Computed values

HSE06 gives GaN in P42/mnm (remark: doubtful: it includes the strain energy of another functional's geometry) a relative energy vs. the wurtzite polymorph of 52.01 meV per atom.